DFT results

The mean line of the regular Si atoms inside the Si in a stack of Al-doped HfO₂/SiO₂ gate stack on Si(001) was studied in PBEsol ΔSCF on HSE06 geometries (remark: one small model of the interface), where its Si 2p CEBE (zero at EV of Si, scale calibrated to one measured line) equals 99.59 eV.